DFT results

hexagonal Li3N (space group P6/mmm), Li_i[0] defect, simulation box of 32 atoms | PBE+D3(BJ) (remark: doubtful) | net spin moment of the cell: 0.368 μB | largest spin moment on one atom: 0.008 μB
trigonal ordered Cd0.5Zn0.5S0.5Se0.5 (space group P3m1), P_S defect, 1 out of 9 | PBE (remark: doubtful) | net spin moment of the cell: 0.472 μB | largest spin moment on one atom: 0.221 μB